{"formula": "rhombohedral ScAlO3", "sg": "R3c", "xc": "rigid-ion Morse (force field)", "G_VRH [GPa]": 106.2, "Young's modulus (Voigt–Reuss–Hill average) [GPa]": 272.9, "C11 [GPa]": 408.2, "C12 [GPa]": 170.7, "C13 [GPa]": 119.5, "C33 [GPa]": 302.4, "expt.": "ScAlO3 (perovskite, Pnma): shear modulus 140 GPa (isotropic aggregate value)"}